DFT results

TaCoIrAl5 [P2] (Pmm2 order) was studied in r2SCAN, where its density of electronic states g(E) within roughly 0.4 eV on either side of the Fermi level equals 0.449 states/eV per atom.
Within optB86b-vdW+SOC, FeMnRb<sub>2</sub>C<sub>6</sub>N<sub>6</sub> [Fm-3m] (+1% uniaxial strain along [111]) is found to have a density of electronic states g(E) within roughly 0.4 eV on either side of the Fermi level of 0.266 states/eV per atom, a maximum atom-resolved spin moment of 0.872 Bohr magnetons and a maximum on-site orbital magnetic moment (absolute value) of 0.070 Bohr magnetons.
Within rVV10, C<sub>18</sub>H<sub>12</sub>AuS<sub>12</sub> [P-1] is found to have a density of electronic states g(E) within roughly 0.4 eV on either side of the Fermi level of 0.128 states/eV per atom.
Within r2SCAN+D3(BJ), Mo<sub>3</sub>NbSe<sub>5</sub>Te<sub>3</sub> [P3m1] is found to have a density of electronic states g(E) within roughly 0.4 eV on either side of the Fermi level of 0.173 states/eV per atom, a spin polarisation in the vicinity of the Fermi level of -11.49 % and a maximum atom-resolved spin moment of 0.498 Bohr magnetons.
Within HSE06, Zr2Ti2Fe2As3 [Imm2] is found to have a density of electronic states g(E) within roughly 0.4 eV on either side of the Fermi level of 0.392 states/eV per atom, a spin polarisation in the vicinity of the Fermi level of -25.02 % and a maximum atom-resolved spin moment of 2.816 Bohr magnetons.
Ta3Al2S6 [R32] was studied in OFR2, where its density of electronic states g(E) within roughly 0.4 eV on either side of the Fermi level equals 0.253 states/eV per atom.
Within PBEsol, Fe<sub>4</sub>Pd<sub>3</sub>Pt [I4/mmm] (spins alternating (110) planes) is found to have a density of electronic states g(E) within roughly 0.4 eV on either side of the Fermi level of 1.098 states/eV per atom, a maximum atom-resolved spin moment of 2.871 Bohr magnetons and an energy relative to the ferromagnetically initialized state of 74.68 meV per Fe atom.
Within r2SCAN, Ru<sub>4</sub>LaSb<sub>12</sub> [Im-3] (-0.75% uniaxial strain along [001]) is found to have a density of electronic states g(E) within roughly 0.4 eV on either side of the Fermi level of 0.495 states/eV per atom, a strain energy of 0.810 meV/atom and a uniaxial normal stress (compression negative) of -1.430 GPa.
Ag<sub>5</sub>PtNi<sub>3</sub> [Imm2] (no spin) was studied in HSE06, where its density of electronic states g(E) within roughly 0.4 eV on either side of the Fermi level equals 0.517 states/eV per atom.
NiVSi [Pnma] was studied in vdW-DF3-opt1, where its density of electronic states g(E) within roughly 0.4 eV on either side of the Fermi level equals 0.785 states/eV per atom.
Mn9Cd3CN2 [P-3m1] was studied in PBEsol, where its density of electronic states g(E) within roughly 0.4 eV on either side of the Fermi level equals 0.957 states/eV per atom, its spin polarisation in the vicinity of the Fermi level equals -15.48 % and its maximum atom-resolved spin moment equals 1.886 Bohr magnetons.
Within r2SCAN+D3(BJ), Ge<sub>4</sub>SSe<sub>6</sub>Te [P3m1] is found to have a density of electronic states g(E) within roughly 0.4 eV on either side of the Fermi level of 0.281 states/eV per atom, an isotropic shear modulus μ (Hill approximation) of 17.13 GPa, a polycrystalline Young's modulus (Hill) of 43.82 GPa, an elastic constant C<sub>11</sub> of 98.95 GPa, an elastic constant C<sub>12</sub> of 37.99 GPa and an elastic constant C<sub>13</sub> of 10.65 GPa.